GdPd2Ga3 (P6/mmm) by r²SCAN => formation energy per atom -0.77 eV per atom
Ta2Nb5N7 (P-6m2, no. 187) by LDA (remark: doubtful: it includes the strain energy of another functional's geometry) => formation energy per atom -1.78 eV per atom
Co4V2SiGe3 (Amm2, no. 38) by HSE06 (remark: doubtful: the cell isn't fully relaxed) => formation energy per atom -0.10 eV per atom
Hf2SnS5Se (Cm, no. 8) by rVV10 => formation energy per atom -1.20 eV per atom
La8SiGeP4Se2 (P-1, no. 2) by optPBE-vdW (remark: doubtful: it includes the strain energy of another functional's geometry) => formation energy per atom -1.54 eV per atom
HfSbS4 (C2/m, no. 12), two-dimensional crystal, thickness 1 layer by HSE06+D3(BJ) (remark: doubtful: it includes the strain energy of another functional's geometry) => formation energy per atom -0.92 eV per atom
Mg4Hg4SeSTe6 (Cm) by r²SCAN => formation energy per atom -0.64 eV per atom
LiCd2GaSeS3 (Cm, no. 8) by r2SCAN-L => formation energy per atom -0.94 eV per atom
CuAgIn12Bi2 (I4/mmm) by LDA (remark: doubtful: it includes the strain energy of another functional's geometry) => formation energy per atom 0.09 eV per atom
Hf2TiIr2PdZnIn2 (Amm2, no. 38) by GGA-PBEsol => formation energy per atom -0.62 eV per atom
Y5ScNi2Zn4 (C2/m) by r²SCAN => formation energy per atom -0.37 eV per atom
alpha-Sr2VO4 by rev-vdW-DF2 (remark: doubtful: it includes the strain energy of another functional's geometry) => formation energy per atom -3.01 eV per atom